TiN(111), with a full layer of O in the places of the next N, and H on one O in three, carrying the product of O-H* + CoCp2 → O-Co(C5H5)* + CpH, H2 adsorbed, at a gas pressure of 10 Pa, in a 0.93 nm² simulation cell | transition-state theory on r²SCAN+rVV10 (remark: not checked against measurements; the precursor's own reaction is doubtful) | log10 θ_mol,eq (fractional, non-reactive) at 250 °C -7.5